First-principles data

r2SCAN+D3(BJ) run on rhombohedral Ba2NCl (space group R-3m), Te at the Cl position, 1/7 substitution finished: net spin moment of the cell = 1 μB, largest spin moment on one atom = 0.158 μB